DFT results

Na3Tl3IrO8 [R-3m] was studied in r²SCAN, where its calculated band gap equals 0.00 eV. Within r²SCAN, Mg6PtIn [R-3m] is found to have a calculated band gap of 0.00 eV. Within HSE06, C10H13N2O7Re [P-1] is found to have a calculated band gap of 4.80 eV. Within HSE06, CaZnMn3Si5O15 [P-1] is found to have a calculated band gap of 4.33 eV. Within HSE06, BaNiZr2N4 [Cmcm] is found to have a calculated band gap of 0.00 eV. La2YPd2AgIn3 [Amm2] was studied in r²SCAN, where its calculated band gap equals 0.00 eV. Within HSE06, C5H8N4O6 [P-1] is found to have a calculated band gap of 3.17 eV. Within HSE06, Sr6Mg7H26 [C2/m] is found to have a calculated band gap of 3.94 eV. Within HSE06, CsTl2Sb [Cmcm] is found to have a calculated band gap of 0.00 eV. ZnIn2SnSb4 [I-42m] was studied in HSE06, where its calculated band gap equals 0.41 eV. Within r²SCAN, K2NaBiO4 [I-4] is found to have a calculated band gap of 2.18 eV. Within HSE06, Y3AlGe3 [Cmcm] is found to have a calculated band gap of 0.00 eV. Within r2SCAN+rVV10, CsRaTaS4 [P21/m] is found to have a calculated band gap of 3.01 eV. AgAu2Bi [P4/mmm] was studied in HSE06, where its calculated band gap equals 0.00 eV. Within HSE06, NbFeOsGa [F-43m] is found to have a calculated band gap of 0.00 eV. Ni7Pd [Fm-3m] was studied in HSE06, where its calculated band gap equals 0.00 eV.